DFT-LDA predicts that the (001) surface of Ti₆AuGa₅ [Immm] (17.7-Å-thick slab) (remark: doubtful: it includes the strain energy of another functional's geometry) has a surface energy γ of 1.9 J/m².
DFT-LDA gives the (101) surface of La₃Zn₂ [I4/mmm] (3.7-Å-thick slab) (remark: doubtful: it includes the strain energy of another functional's geometry) a surface energy γ of 1.1 J/m².
HISS predicts that the (11-20) surface of Ba2Zn2SiSn [P-6m2] (9.0 Å film) (remark: doubtful: it includes the strain energy of another functional's geometry) has a surface energy γ of 0.7 J/m².
DFT-LDA gives the (101̄1) surface of Ni₂CuAl₄ [R3̄m] (10.4-Å-thick slab) (remark: doubtful: it includes the strain energy of another functional's geometry) a surface energy γ of 2.1 J/m².
DFT-LDA gives the (11-20) surface of CoPtNi3 [R3m] (5.1 Å film) (remark: doubtful: it includes the strain energy of another functional's geometry) a surface energy γ of 3.0 J/m².
SevenNet-l3i5 (machine-learned potential) gives the (110) surface of L21 TaNi₂Ga (6.3-Å-thick slab) a surface energy γ of 1.5 J/m².
optB88-vdW predicts that the (100) surface of Na₂PdSe₂ [Cmc2₁] (7.4-Å-thick slab) (remark: doubtful: it includes the strain energy of another functional's geometry) has a surface energy γ of 1.0 J/m².
rev-vdW-DF2 gives the (001) surface of PtSbSe [P2₁3] (12.7-Å-thick slab) (remark: doubtful: it includes the strain energy of another functional's geometry) a surface energy γ of 0.6 J/m².
PET-OMat-S (machine-learned potential) predicts that the (010) surface of W₂MoVO₈ [Cmmm] (10.2-Å-thick slab) has a surface energy γ of 0.9 J/m².
PET-OMAD-S (machine-learned potential) gives the (100) surface of CaAu₂GaGe [P4/nmm] (8.6-Å-thick slab) a surface energy γ of 0.8 J/m².
DFT (PBEsol) predicts that the (100) surface of LaCuIrGe2 [I-4m2] (4.2 Å film) has a surface energy γ of 1.2 J/m².
MS1 gives the (100) surface of thallium gallium diselenide [I4/mcm] (4.0-Å-thick slab) (remark: doubtful: it includes the strain energy of another functional's geometry) a surface energy γ of 0.2 J/m².
hybrid DFT (HSE06) predicts that the (10-10) surface of Mg5Zn [R32] (7.7 Å film) (remark: doubtful: it includes the strain energy of another functional's geometry) has a surface energy γ of 0.7 J/m².
r2SCAN+D3(BJ)-ATM gives the (110) surface of rutile VO2 [P42/mnm] (6.4 Å film) a surface energy γ of 0.5 J/m².
PET-OMat-S (machine-learned potential) predicts that the (110) surface of Nb₂RhCo [P4/mmm] (7.9-Å-thick slab) has a surface energy γ of 2.2 J/m².
r2SCAN+rVV10 predicts that the (110) surface of Ti₃Co₅Al₂ [P4/mmm] (8.2-Å-thick slab) (remark: doubtful: it includes the strain energy of another functional's geometry) has a surface energy γ of 2.5 J/m².
DFT (PBEsol) gives the (101) surface of Y₂ScAu₂ [P4/mbm] (11.8-Å-thick slab) a surface energy γ of 1.3 J/m².
r2SCAN+rVV10 gives the (010) surface of zirconium germanate [P2₁/c] (9.3-Å-thick slab) (remark: doubtful: it includes the strain energy of another functional's geometry) a surface energy γ of 1.4 J/m².
DFT-LDA gives the (100) surface of Sc2ZnAl2 [P4/mbm] (13.1 Å film) (remark: doubtful: it includes the strain energy of another functional's geometry) a surface energy γ of 1.7 J/m².
HSEsol predicts that the (100) surface of Zr₂Ni₂Sn [P4₂/mnm] (7.0-Å-thick slab) (remark: doubtful: it includes the strain energy of another functional's geometry) has a surface energy γ of 2.2 J/m².
DFT (PBEsol) gives the (010) surface of Y₅HfN₆ [C2/m] (15.2-Å-thick slab) a surface energy γ of 2.2 J/m².
DFT (r2SCAN) predicts that the (010) surface of Ti₄TaRu [C2/m] (11.1-Å-thick slab) has a surface energy γ of 2.2 J/m².
DFT (r2SCAN) predicts that the (100) surface of ScRhAu₂ [I4̄m2] (6.1-Å-thick slab) has a surface energy γ of 1.7 J/m².
DFT (PBEsol) gives the (110) surface of MgTaRuIr [F-43m] (11.0 Å film) a surface energy γ of 2.6 J/m².